Li2ZrI6 (space group P-31m) / r²SCAN+rVV10 / mass per unit volume 4.82 g/cm³ / atomisation energy per atom 3.15 eV per atom
trigonal Cs3As2Cl9 (space group P-3m1, No. 164) / r²SCAN+rVV10 / mean atomic volume 29.5 Å3/atom
tetragonal ScZrN2 (space group P4/mmm, No. 123) / PBEsol (remark: metallic, and in good metals electrons carry most of the heat) / electronic thermal conductivity at 300 K from the Wiedemann–Franz law (r2SCAN) 68.00 W/m·K / Debye velocity vD 6.07 km/s / maximum sound velocity over all directions 9.43 km/s / lowest elastic wave velocity along any direction 5.23 km/s / polycrystalline specific acoustic impedance ρv_L 53.8 MRayl / minimum lattice thermal conductivity at 300 K (Cahill model) 1.53 W/m·K
orthorhombic Rb2AgP (space group Cmcm, No. 63) / HSE06 / mean atomic volume 31.9 Å3/atom
orthorhombic LiAlS2 (space group Pna21, No. 33) / a learned potential, harmonic, on a structure that the potential relaxed and DFT didn't / minimum optical mode frequency at Γ from a machine-learning force field (MLFF, imaginary modes negative) 97 cm⁻¹ / MLIP highest zone-center phonon frequency without the non-analytical correction 484 cm⁻¹ / lowest cell-doubling zone-boundary phonon frequency (MLIP, imaginary modes shown as negative) 74 cm⁻¹ / most negative phonon frequency (MLIP, 0 if no imaginary modes) 0 cm⁻¹ / phonon ω_max (MLIP) 548 cm⁻¹ / average vibrational frequency calculated with a machine-learned force field 298 cm⁻¹
Ba2SnTe3 (space group Imm2) / HSE06 / calculated band gap Eg 2.29 eV
trigonal Ag2NiO2 (space group P-3m1, No. 164) / PBEsol / formation energy per atom -0.51 eV per atom
orthorhombic NaBa11Nd6Zn36 (space group Imm2, No. 44) / r2SCAN / formation energy per atom -0.28 eV per atom
alpha-cristobalite GeO2 / PBE / formation energy per atom -1.58 eV per atom; vs measured: GeO2 (phase not stated): formation enthalpy -539.2 kJ/mol
tetragonal UPt2Cd2 (space group I4/mmm, No. 139) / r2SCAN / formation energy per atom -0.52 eV per atom
Sr2BN2(N3) (space group R-3m), start: HSE06 / derived from G₀W₀@HSE06 / G0W0 correction to the HSE06 band gap 1.27 eV
tetragonal RbCrF3 perovskite (space group I4/mcm) / r²SCAN+U / largest site-resolved magnetic moment 3.10 μB / saturation magnetisation μ_0M_s 0.00 T / energy change from FM to the most stable non-FM ordering -4 meV per magnetic atom
Sr2Cu2PdO4Cl2 (space group I4/mmm) / r²SCAN+rVV10 / maximum altermagnetic spin splitting 0.24 eV / average altermagnetic (AM) splitting of opposite-spin bands 0.030 eV / E(lowest non-altermagnetic order) − E(lowest altermagnetic order) 0.7 meV per magnetic atom
tetragonal CuGaSi2As4 (space group I-42m, No. 121) / HSE06 / calculated min. direct gap 0.83 eV
tetragonal Ti2NH (space group I41/amd, No. 141) / r2SCAN / mean atomic volume 9.4 Å3/atom
hexagonal ZrOsP (space group P-62m, No. 189), spin-restricted / PBE / mass per unit volume 11.16 g/cm³ / atomisation energy per atom 6.97 eV per atom / density of states at the Fermi energy 0.70 per eV per atom